LiMg2GaTe4 (#121) by r2SCAN+rVV10 => ΔEf -0.9 eV per atom
CrGe15Te8Se8 (P1) by r2SCANh => maximum local magnetic moment 3.61 μB, Js 0.06 T